First-principles data

We ran HSE on a (10-10)-oriented film of Y4PdZn2Al (t_film ≈ 7 Å, surface ∥ parent {211}_cubic, outermost Al → Sn) and found that its DOS near EF (about ±0.2 eV) is 0.555 states/eV per atom.
We ran HSE on CaLa2Cu2O6(101) (I4/mmm) (slab thickness = 11.1 Å) and found that its DOS near EF (about ±0.2 eV) is 0.133 states/eV per atom.
We ran GGA-PBEsol on SrPd2Al(100) (Pmmn) (slab thickness = 8.6 Å) and found that its DOS near EF (about ±0.2 eV) is 0.436 states/eV per atom.
When La2Pd4P3(100) (I-4m2) (slab thickness = 4.2 Å) is calculated with mBEEF, the DOS near EF (about ±0.2 eV) is 0.618 states/eV per atom.
We ran HSE on the (010) surface of InPd4Sb3 (Imm2) (11.2 Å film) and found that its DOS near EF (about ±0.2 eV) is 0.476 states/eV per atom.
We ran r²SCAN on Y3Co2(0001) (P-3m1) (slab thickness = 11.6 Å) and found that its DOS near EF (about ±0.2 eV) is 0.767 states/eV per atom.
When Ta4NbW(110) (P4/mmm) (slab thickness = 4.6 Å) is calculated with r²SCAN (remark: doubtful), the DOS near EF (about ±0.2 eV) is 1.218 states/eV per atom.
When the (11-20) surface of TiCrAlC (P-6m2) (4.4 Å film) is calculated with LDA, the DOS near EF (about ±0.2 eV) is 0.610 states/eV per atom.
We ran HSE12 on a (0001) film of TaNi3 (about 13 Å thick, with Co for the outermost Ni) (remark: doubtful: the result may owe much to the strain of another method's geometry) and found that its DOS near EF (about ±0.2 eV) is 0.228 states/eV per atom and its spin polarization near the Fermi level is 6.43 %.
When Hf2RuAu6 (C2/m) is calculated with HSE12s, the DOS near EF (about ±0.2 eV) is 0.293 states/eV per atom.
When SrPtGa(11-20) (P-6m2) (slab thickness = 8.6 Å) is calculated with MGGAC (remark: doubtful), the DOS near EF (about ±0.2 eV) is 0.507 states/eV per atom.
When CaPdCuZn(11-20) (R3m) (slab thickness = 4.3 Å) is calculated with HSE, the DOS near EF (about ±0.2 eV) is 0.310 states/eV per atom.
When RuPtO4(010) (P21/c) (slab thickness = 4.5 Å) is calculated with r²SCAN+SOC, the DOS near EF (about ±0.2 eV) is 0.727 states/eV per atom.
When ScPdCu (Cmcm) is calculated with HSE, the DOS near EF (about ±0.2 eV) is 0.527 states/eV per atom.
We ran GGA-PBEsol on a (001)-oriented film of Mg3PdIn (thickness ≈ 9 Å, indices referred to the ordered cell, Al substituted for the outermost In) (remark: doubtful) and found that its DOS near EF (about ±0.2 eV) is 0.562 states/eV per atom.
We ran LDA on Ti4In (Immm) and found that its DOS near EF (about ±0.2 eV) is 1.244 states/eV per atom.
We ran r²SCAN+D3(BJ) on a 2D sheet of Nb2WS4Se2 (Cm) (1L) and found that its DOS near EF (about ±0.2 eV) is 0.640 states/eV per atom.
When a (110)-oriented film of RhPt2Al3 (thickness of about 8 Å, with substitution of the outermost Al by Ti) is calculated with GGA-PBEsol, the DOS near EF (about ±0.2 eV) is 0.551 states/eV per atom.
When CuZnBi (Cmcm) is calculated with HSE03, the DOS near EF (about ±0.2 eV) is 0.260 states/eV per atom.
When CaVGe3(10-10) (P63/mmc) (slab thickness = 5.3 Å) is calculated with HISS (remark: doubtful), the DOS near EF (about ±0.2 eV) is 0.385 states/eV per atom.
We ran r²SCAN on the (010) surface of ZrMnGe (Pnma) (3.7 Å film) and found that its DOS near EF (about ±0.2 eV) is 0.557 states/eV per atom, its spin polarization near the Fermi level is -49.11 % and its max. atomic spin moment ms is 3.775 μ_B.
When ScMo5(100) (C2/m) (slab thickness = 4.8 Å) is calculated with GGA-PBEsol, the DOS near EF (about ±0.2 eV) is 1.069 states/eV per atom.
When the (100) surface of ZrRh2 (Pnma) (11.1 Å film) is calculated with vdW-DF-cx, the DOS near EF (about ±0.2 eV) is 0.847 states/eV per atom.
When AuCu2InSn4 (P-3m1) is calculated with LDA, the DOS near EF (about ±0.2 eV) is 0.432 states/eV per atom.
We ran TM on a (0001) film of HfPd3 (about 12 Å thick) and found that its DOS near EF (about ±0.2 eV) is 0.254 states/eV per atom.
When ScHfAg4(101) (P4/mmm) (slab thickness = 13.0 Å) is calculated with r²SCAN, the DOS near EF (about ±0.2 eV) is 0.751 states/eV per atom.
We ran GGA-PBEsol on the (001) surface of Fe4Zn3 (I4/mmm) (10.0 Å film) and found that its DOS near EF (about ±0.2 eV) is 0.824 states/eV per atom, its spin polarization near the Fermi level is 26.75 % and its max. atomic spin moment ms is 2.217 μ_B.
When Co2PdSi2(100) (P4/mbm) (slab thickness = 9.9 Å) is calculated with GGA-PBEsol, the DOS near EF (about ±0.2 eV) is 0.701 states/eV per atom.
When Ti2TaCo3(001) (Imma) (slab thickness = 5.9 Å) is calculated with r²SCAN, the DOS near EF (about ±0.2 eV) is 0.867 states/eV per atom.
We ran HSE on Mg3IrAu2(110) (P4/mmm) (slab thickness = 11.0 Å) and found that its DOS near EF (about ±0.2 eV) is 0.331 states/eV per atom.
When the (10-10) surface of ScRh4Ga3 (R-3m) (3.7 Å film) is calculated with HSE (remark: doubtful), the DOS near EF (about ±0.2 eV) is 0.441 states/eV per atom.
We ran r²SCAN on BaPtGa(100) (P4/nmm) (slab thickness = 6.9 Å) and found that its DOS near EF (about ±0.2 eV) is 0.556 states/eV per atom.